At the HSE06 level, orthorhombic TiRu (#62) shows a D(E) averaged from about 0.2 eV below to about 0.2 eV above EF of 0.464 states/eV per atom.
At the PBEsol level, PdInSb (P3m1) shows a D(E) averaged from about 0.2 eV below to about 0.2 eV above EF of 0.421 states/eV per atom, a ⟨vF⟩ of 9.171 10⁵ m/s, an intraband plasma frequency ωp (isotropic average) of 7.276 eV, a bare in-plane plasma frequency ωp,ab of 8.016 eV, an unscreened plasma frequency along c of 5.505 eV and an orientation-averaged ρλ product of 9.616 10⁻¹⁶ Ω m².
At the N12-SX level, cubic SrPt4Ag (#216) (in the CaPt4Ag lattice) shows a D(E) averaged from about 0.2 eV below to about 0.2 eV above EF of 0.390 states/eV per atom.
At the HSE06 level, Ba4Ag (Pm-3m) shows a D(E) averaged from about 0.2 eV below to about 0.2 eV above EF of 0.782 states/eV per atom, a Voigt–Reuss–Hill shear modulus of 6.97 GPa, an isotropic Young's modulus in the Voigt–Reuss–Hill (VRH) scheme of 17.45 GPa, an elastic stiffness c11 of 22.33 GPa, an elastic stiffness c12 of 6.47 GPa and an elastic stiffness c44 of 6.39 GPa.
At the BLYP level, trigonal Mg2Y2LuIn (#164) shows a D(E) averaged from about 0.2 eV below to about 0.2 eV above EF of 0.858 states/eV per atom.
At the vdW-DF2 level, Sr2CoIrIn4 (Amm2) (remark: doubtful: it relaxed to a cell whose proportions differ from the given one's by over 8%) shows a D(E) averaged from about 0.2 eV below to about 0.2 eV above EF of 0.690 states/eV per atom.
According to PBEsol, PbSi3C3Sn (Pm) (+1% biaxial strain in the (001) plane) has a D(E) averaged from about 0.2 eV below to about 0.2 eV above EF of 0.282 states/eV per atom, an energy difference ΔE with respect to the unstrained lattice of 2.102 meV per atom and an average in-plane stress (tensile positive) of 2.079 GPa.
According to OFR2, Hf2CuH2 (I4/mmm) (on the lattice of Hf2PdH2) has a D(E) averaged from about 0.2 eV below to about 0.2 eV above EF of 0.617 states/eV per atom.
According to r²SCAN+SOC, tetragonal ZnTiPt6 (#123) has a D(E) averaged from about 0.2 eV below to about 0.2 eV above EF of 0.641 states/eV per atom.
According to PBEsol, BaCa2LaIr (P4/mmm) has a D(E) averaged from about 0.2 eV below to about 0.2 eV above EF of 0.790 states/eV per atom, a Voigt–Reuss–Hill shear modulus of 18.09 GPa, an isotropic Young's modulus in the Voigt–Reuss–Hill (VRH) scheme of 46.34 GPa, an elastic stiffness c11 of 60.47 GPa, an elastic stiffness c12 of 13.91 GPa and an elastic stiffness c13 of 19.23 GPa.
At the r²SCAN+SOC level, Mo4AlSnC2 (P-6m2) shows a D(E) averaged from about 0.2 eV below to about 0.2 eV above EF of 0.664 states/eV per atom.
At the r2SCAN level, orthorhombic ZnYGaSn (#47) shows a D(E) averaged from about 0.2 eV below to about 0.2 eV above EF of 0.421 states/eV per atom, an intraband plasma frequency ωp (isotropic average) of 6.682 eV and an orientation-averaged ρλ product of 11.03 10⁻¹⁶ Ω m².
At the PBEsol level, Ti2NbGe2Si4 (C222) shows a D(E) averaged from about 0.2 eV below to about 0.2 eV above EF of 0.313 states/eV per atom, a Voigt–Reuss–Hill shear modulus of 129.5 GPa, an isotropic Young's modulus in the Voigt–Reuss–Hill (VRH) scheme of 304.5 GPa, a VRH Poisson's ratio of 0.175, a polycrystalline longitudinal elastic wave velocity vl of 7.623 km s⁻¹ and a transverse wave speed cT in a polycrystalline solid of 4.782 km s⁻¹.
According to LDA, TiMo (I4/mmm) has a D(E) averaged from about 0.2 eV below to about 0.2 eV above EF of 1.330 states/eV per atom.
At the HSE06 level, rhombohedral NbPdS2 (#166) shows a D(E) averaged from about 0.2 eV below to about 0.2 eV above EF of 0.229 states/eV per atom and a ⟨vF⟩ of 5.643 10⁵ m/s.
According to HISS, trigonal SrScZn2Ga2 (#164) has a D(E) averaged from about 0.2 eV below to about 0.2 eV above EF of 0.315 states/eV per atom.
According to PBEsol, rhombohedral BaPd (#166) (remark: doubtful) has a D(E) averaged from about 0.2 eV below to about 0.2 eV above EF of 0.654 states/eV per atom, a ⟨vF⟩ of 2.263 10⁵ m/s, an intraband plasma frequency ωp (isotropic average) of 1.896 eV and an unscreened plasma frequency along c of 2.058 eV.
According to TASK, orthorhombic WCo (#51) (+1.5% (001) biaxial strain) has a D(E) averaged from about 0.2 eV below to about 0.2 eV above EF of 0.814 states/eV per atom and a ⟨vF⟩ of 3.979 10⁵ m/s.
According to N12-SX, hexagonal titanium ditelluride (#186) has a D(E) averaged from about 0.2 eV below to about 0.2 eV above EF of 0.294 states/eV per atom.
At the HSE06 level, tetragonal In2YSi2 (#139) shows a D(E) averaged from about 0.2 eV below to about 0.2 eV above EF of 0.443 states/eV per atom.
According to HSE06, Zn2Si (P-3m1) (on the lattice of Zn2Ga) (remark: doubtful: the k-mesh, or the interpolation on it, may be too coarse) has a D(E) averaged from about 0.2 eV below to about 0.2 eV above EF of 0.299 states/eV per atom and a ⟨vF⟩ of 11.71 10⁵ m/s.
According to HSE06, Cu3Au-type MnNi3 (+1.6% (001) biaxial strain, out-of-plane dimension fixed) has a D(E) averaged from about 0.2 eV below to about 0.2 eV above EF of 0.344 states/eV per atom, a spin polarization near EF of -26.83 %, a largest on-site spin moment of 3.991 μ_B, an energy difference ΔE with respect to the unstrained lattice of 5.819 meV per atom and an average in-plane stress (tensile positive) of 4.651 GPa. Experiment gives unstrained MnNi3 (Pm-3m) an ordered moment of 3.2 μB (for Mn, ordered alloy).
According to HSEsol+SOC, tetragonal SrNiGeN (#129) (remark: doubtful) has a D(E) averaged from about 0.2 eV below to about 0.2 eV above EF of 0.163 states/eV per atom.
At the HSE06 level, orthorhombic TiNbCN (#51) shows a D(E) averaged from about 0.2 eV below to about 0.2 eV above EF of 0.188 states/eV per atom.
At the HSE12 level, rhombohedral Sb (R-3m) (-0.5% biaxial strain in the (11-20) plane) (remark: doubtful: the k-mesh, or the interpolation on it, may be too coarse) shows a D(E) averaged from about 0.2 eV below to about 0.2 eV above EF of 0.043 states/eV per atom.
According to PBEsol, Ti3NiRh2 (P4/mmm) has a D(E) averaged from about 0.2 eV below to about 0.2 eV above EF of 1.263 states/eV per atom, a Voigt–Reuss–Hill shear modulus of 47.71 GPa, an isotropic Young's modulus in the Voigt–Reuss–Hill (VRH) scheme of 132.5 GPa, an elastic stiffness c11 of 249.1 GPa, an elastic stiffness c12 of 163.0 GPa and an elastic stiffness c13 of 179.7 GPa.
At the r2SCAN level, hexagonal W4TaN5 (#187) shows a D(E) averaged from about 0.2 eV below to about 0.2 eV above EF of 0.411 states/eV per atom.
At the LDA level, monoclinic TiMoReS6 (#8) (under 3 GPa) shows a D(E) averaged from about 0.2 eV below to about 0.2 eV above EF of 0.200 states/eV per atom.
According to HSE06, hexagonal Nb4VCN4 (#187) has a D(E) averaged from about 0.2 eV below to about 0.2 eV above EF of 0.200 states/eV per atom.
According to r2SCAN, tetragonal AlTaGe (#129) (in the MgTaGe lattice) has a D(E) averaged from about 0.2 eV below to about 0.2 eV above EF of 0.456 states/eV per atom, an intraband plasma frequency ωp (isotropic average) of 4.810 eV, a bare in-plane plasma frequency ωp,ab of 5.374 eV, an unscreened plasma frequency along c of 3.413 eV, an orientation-averaged ρλ product of 13.86 10⁻¹⁶ Ω m² and an in-plane ρ0 × λ (⊥ c) of 11.43 10⁻¹⁶ Ω m².
At the r2SCAN level, YTiAg4 (Cmmm) (on the lattice of YScAg4) shows a D(E) averaged from about 0.2 eV below to about 0.2 eV above EF of 0.390 states/eV per atom, a spin polarization near EF of 0.13 %, a largest on-site spin moment of 1.124 μ_B, an intraband plasma frequency ωp (isotropic average) of 3.495 eV and an orientation-averaged ρλ product of 21.64 10⁻¹⁶ Ω m².
According to r2SCAN, orthorhombic dicalcium cuprate (#71) (+1% uniaxial deformation along [001]) has a D(E) averaged from about 0.2 eV below to about 0.2 eV above EF of 0.118 states/eV per atom, an energy difference ΔE with respect to the unstrained lattice of 0.789 meV per atom and a tension-positive uniaxial stress of 2.072 GPa.